formula & system & functional & remark & result \\
\hline
tetragonal (P42/nmc) Hf0.5Zr0.5O2 with Ba on 3.12% of the cation sites and compensating vacancies on 1.56% of the O sites & clamped to the polar phase's (001) plane at +3% biaxial strain, in its own lowest orientation, one quasi-random Zr16Hf15BaO63 cell & r2SCAN+rVV10 & not checked against measurements; the tetragonal cell is distorted, and is tetragonal only on average & pseudocubic short-axis length 5.062 Å; intermediate-length cell edge in the pseudocubic setting 5.194 Å; max(a$_{pc}$, b$_{pc}$, c$_{pc}$) 5.430 Å \\
amorphous Si$_{36}$O$_{75}$H$_{6}$ cell representing SiO$_{2}$ with one OH per six silicon atoms & reaction Si-OH + H2 → Si-H + H2O of one molecule with one Si-OH bond, at one 1.62 Å bond selected for a low transition-state energy, attacked Si coordinated by 4 O, leaving O by 1 H and 1 Si, Si–O–H angle 114° & PBE0-D3(BJ) on r2SCAN+rVV10 geometries & not checked against measurements; the glass is a bond-switching model & relative energy ΔE of the reactant complex (free gas + empty glass = 0) -0.14 eV \\
prereaction complex for gas-phase formation of W(CH$_{3}$O)Cl$_{4}$ and HCl from WCl$_{5}$ and CH$_{3}$OH by protonolysis & doublet spin state & PW6B95-D3(BJ)//ωB97X-D3(BJ) & not checked against measurements; strong spin-orbit coupling is left out & enthalpy relative to the separated reactants at 298 K -77.7 kJ mol⁻¹ \\
SiICH$_{2}$CHCH$_{2}$ dissociation into CH$_{2}$CHCH$_{2}$ and SiI on the Si-terminated (011) surface of IrSi (lattice axes b < a < c) & - & RPBE//rev-vdW-DF2 & - & intrinsic activation energy of the surface step, from the adsorbed reactant 0.96 eV \\